DFT results

When K4Cr2O7 (C2) is calculated with HSE, the calculated band gap is 2.38 eV.

When C10H6N4O4S2 (P21/c) is calculated with HSE, the calculated band gap is 2.10 eV.

We ran HSE on monoclinic Li2P2S6 (C2/m, #12) and found that its calculated band gap is 2.87 eV.

We ran HSE on Cs3La2YSe6 (C2/m) and found that its calculated band gap is 2.82 eV.

We ran HSE on monoclinic Rb2HgFeBr6 (C2/m, #12) and found that its calculated band gap is 1.77 eV.

When Ni8Pt3Ga (Cm) is calculated with r²SCAN, the calculated band gap is 0.00 eV.

We ran r²SCAN on tetragonal Ti2Pd5Cu (I4/mmm, #139) and found that its calculated band gap is 0.00 eV.

When tetragonal Tl4GaBr5 (I4/mmm, #139) is calculated with HSE, the calculated band gap is 2.54 eV.

When tetragonal ScSnTaO6 (P4_2nm, #102) is calculated with HSE, the calculated band gap is 4.23 eV.

We ran HSE on trigonal YGaBr (P-3m1, #164) and found that its calculated band gap is 0.00 eV.

When orthorhombic TaIr2Zn (Pmmm, #47) is calculated with r²SCAN, the calculated band gap is 0.00 eV.

When monoclinic NaB3SeO7 (P2_1/c, #14) is calculated with HSE, the calculated band gap is 6.10 eV.

We ran HSE on triclinic BaCdZn2F8 (P-1, #2) and found that its calculated band gap is 6.10 eV.

We ran HSE on olivine-type NaGdGeO4 and found that its calculated band gap is 5.42 eV.

When monoclinic Tl2MoI2Cl4 (C2/m, #12) is calculated with HSE, the calculated band gap is 0.95 eV.

We ran HSE on triclinic Tl3MnBr6 (P-1, #2) and found that its calculated band gap is 0.49 eV.